DFT results

Compound, System, Functional, Remark, Shortest edge of the pseudocubic cell [Å], Middle edge of the pseudocubic cell [Å], Longest edge of the pseudocubic cell [Å]
P21/c ZrO2 with 6.25% of the cations replaced by Ce, "clamped to the polar phase's (111) plane at +1% biaxial strain, in its own lowest orientation, one quasi-random Zr30Ce2O64 cell", r2SCAN meta-GGA, not checked against measurements, 4.995, 5.143, 5.351
Hf0.5Zr0.5O2 in the antipolar orthorhombic Pbca structure with a non-compensated O vacancy content of 1.56% (per O site), "clamped to the polar phase's (001) plane at -2% biaxial strain, in its own lowest orientation, one quasi-random Hf16Zr16O63 cell", DFT (PBEsol), not checked against measurements, 4.934, 5.136, 5.235
"silicon-doped tetragonal-phase Hf0.5Zr0.5O2 (P42/nmc), doping level 6.25% of cation sites", "clamped to the polar phase's (111) plane at -1% biaxial strain, in its own lowest orientation, one quasi-random Hf15Zr15Si2O64 cell", DFT-LDA, "not checked against measurements; the tetragonal cell is distorted, and is tetragonal only on average", 5.013, 5.031, 5.144
non-polar orthorhombic (Pbcn) Hf0.5Zr0.5O2 with In on 12.5% of the cation sites and Ta on 12.5% of the cation sites, "stress-free, one quasi-random Hf12Zr12In4Ta4O64 cell", DFT (PBEsol), not checked against measurements, 4.914, 5.202, 5.722
t-ZrO2:Lu (P42/nmc) with 6.25% Lu on the cation sublattice and 1.56% charge-compensating V_O on the O sublattice, "clamped to the polar phase's (111) plane at 0% biaxial strain, in its own lowest orientation, one quasi-random Zr30Lu2O63 cell", DFT (PBEsol), not checked against measurements, 5.077, 5.086, 5.178
P21/c Hf0.5Zr0.5O2 with 37.5% of the cations replaced by Sn, "stress-free, one quasi-random Sn12Hf10Zr10O64 cell", r2SCAN+rVV10, not checked against measurements; the monoclinic phase is strongly distorted, 5.026, 5.141, 5.472
P21/c Hf0.5Zr0.5O2 with 6.25% of the cations replaced by Ge, "clamped to the polar phase's (111) plane at 0% biaxial strain, in its own lowest orientation, one quasi-random Hf15Zr15Ge2O64 cell", DFT (PBEsol), not checked against measurements; the monoclinic phase is strongly distorted, 5.054, 5.155, 5.382
antipolar Pbca phase of HfO2 with 9.38% of anion sites occupied by N and 4.69% of O sites left vacant for charge compensation, "stress-free, Hf32O55N6 cell", DFT (PBEsol), not checked against measurements, 5.029, 5.071, 5.154